[PBEsol] AuNPdSr₂ in P4/mmm: volume = 21.6 Å³/atom
[OFR2] Ge₄MoZr in Cmmm: volume = 16.3 Å³/atom
[PBEsol] tantalum monoarsenide (TaAs) in I4₁md: volume = 17.0 Å³/atom
[HISS] TaGa2Al3 in P-4m2: volume = 16.7 Å³/atom
[PBEsol] Br₂CsLi in P4/mmm: volume = 37.8 Å³/atom
[optB86b-vdW] GeRu₂SiY in I4mm, +3% equibiaxial strain in (001): volume = 17.7 Å³/atom
[PBEsol] Bi₂Mg₄O in I4/mmm: volume = 20.2 Å³/atom
[PBEsol] LaS₄Tl₂Y in P2/m, +1.6% equibiaxial strain in (001): volume = 27.0 Å³/atom
[HSE06] Nb₄Ta₃ in I4/mmm, +0.75% equibiaxial strain in (110): volume = 18.0 Å³/atom
[HSE06] AsBi₃Pd₄Zr₃ in I222: volume = 23.0 Å³/atom
[PBEsol] BaP₄ in P2₁/c: volume = 27.0 Å³/atom
[PET-MAD-S 1.6 (machine-learned potential)] Mg₂PtSn in P4/mmm: volume = 19.2 Å³/atom